First-principles data

amorphous HfAl2O5, one Ar atom
functional: PBE0-D3(BJ) on r2SCAN+rVV10 geometries
remark: not checked against measurements; a learned potential made the glass; in some cells counted from a lower form of the glass, or the top is approximate, as no saddle converged, or one of the path's saddles is unconfirmed, so the barrier may be too low, or a lower path may be missing
energy barrier for diffusion along the easiest path through the glass (highest point minus lowest-energy site, median of 5 supercells): 3.64 eV